| formula | symmetry | system | functional | energy relative to the unstrained structure [meV per atom] | average in-plane stress (tensile positive) [GPa] |
|---|---|---|---|---|---|
| ordered Zr₀.₂₅Ti₀.₇₅N | R-3m, #166 | ε_biax = -1.6% in the (0001) plane | MACE-MPA-0 (machine-learned potential) | 7.392 | -7.335 |